Calculated properties

DFT-LDA run on polar Pca2₁ Hf₀.₅Zr₀.₅O₂ containing Be on 3.12% of cation sites together with compensating O-site vacancies on 1.56% of O sites, in-plane lattice fixed to the polar phase's (111) plane at 0% biaxial strain, most stable orientation of this phase, one Zr₁₆Hf₁₅BeO₆₃ special quasirandom structure (remark: not checked against measurements) finished: smallest pseudocubic lattice constant = 5.002 Å, second-longest pseudocubic lattice parameter = 5.026 Å, largest of the three pseudocubic cell lengths = 5.192 Å
r2SCAN+rVV10 run on polar orthorhombic (Pca21) HfO2 with Y on 12.5% of the cation sites and compensating vacancies on 3.12% of the O sites, clamped to the polar phase's (111) plane at +2% biaxial strain, in its own lowest orientation, one quasi-random Hf28Y4O62 cell (remark: not checked against measurements) finished: smallest pseudocubic lattice constant = 5.104 Å, second-longest pseudocubic lattice parameter = 5.134 Å, largest of the three pseudocubic cell lengths = 5.272 Å
r2SCAN+rVV10 run on antipolar orthorhombic (Pbca) ZrO₂ doped with 12.5 cat.% Al, charge-compensated by oxygen vacancies on 3.12% of the O sites, in-plane lattice fixed to the polar phase's (001) plane at +2% biaxial strain, most stable orientation of this phase, one Zr₂₈Al₄O₆₂ special quasirandom structure (remark: not checked against measurements) finished: smallest pseudocubic lattice constant = 4.929 Å, second-longest pseudocubic lattice parameter = 5.127 Å, largest of the three pseudocubic cell lengths = 5.348 Å
r2SCAN+rVV10 run on C-substituted m-phase Hf₀.₅Zr₀.₅O₂ (P21/c) with an anion-site C fraction of 1.56% and a compensating O-vacancy fraction of 1.56%, fully relaxed Hf₁₆Zr₁₆CO₆₂ supercell, one special quasi-random structure (remark: not checked against measurements) finished: smallest pseudocubic lattice constant = 5.124 Å, second-longest pseudocubic lattice parameter = 5.201 Å, largest of the three pseudocubic cell lengths = 5.300 Å
r2SCAN meta-GGA run on antipolar orthorhombic (Pbca) Hf₀.₅Zr₀.₅O₂ doped with 3.12 cat.% Sr, charge-compensated by oxygen vacancies on 1.56% of the O sites, in-plane lattice fixed to the polar phase's (111) plane at -1% biaxial strain, most stable orientation of this phase, one Zr₁₆Hf₁₅SrO₆₃ special quasirandom structure (remark: not checked against measurements) finished: smallest pseudocubic lattice constant = 5.025 Å, second-longest pseudocubic lattice parameter = 5.092 Å, largest of the three pseudocubic cell lengths = 5.249 Å
GGA-PBEsol run on antipolar Pbca phase of ZrO₂ with Ba and Mo substituted on 6.25% and 6.25% of the cation sites, respectively, fully relaxed Zr₂₈Ba₂Mo₂O₆₄ supercell, one special quasi-random structure (remark: not checked against measurements) finished: smallest pseudocubic lattice constant = 5.076 Å, second-longest pseudocubic lattice parameter = 5.121 Å, largest of the three pseudocubic cell lengths = 5.266 Å
DFT-LDA run on tetragonal (P42/nmc) HfO2 with Y on 12.5% of the cation sites and W on 6.25% of the cation sites, stress-free, one quasi-random Hf26Y4W2O64 cell (remark: not checked against measurements; the tetragonal cell is distorted, and is tetragonal only on average) finished: smallest pseudocubic lattice constant = 5.037 Å, second-longest pseudocubic lattice parameter = 5.066 Å, largest of the three pseudocubic cell lengths = 5.130 Å
DFT-LDA run on antipolar Pbca phase of ZrO₂ with Sr and Mo substituted on 6.25% and 6.25% of the cation sites, respectively, fully relaxed Zr₂₈Sr₂Mo₂O₆₄ supercell, one special quasi-random structure (remark: not checked against measurements) finished: smallest pseudocubic lattice constant = 5.013 Å, second-longest pseudocubic lattice parameter = 5.057 Å, largest of the three pseudocubic cell lengths = 5.215 Å
r2SCAN+rVV10 run on antipolar orthorhombic (Pbca) HfO2 with Ho on 6.25% of the cation sites and compensating vacancies on 1.56% of the O sites, stress-free, one quasi-random Hf30Ho2O63 cell (remark: not checked against measurements) finished: smallest pseudocubic lattice constant = 5.023 Å, second-longest pseudocubic lattice parameter = 5.068 Å, largest of the three pseudocubic cell lengths = 5.235 Å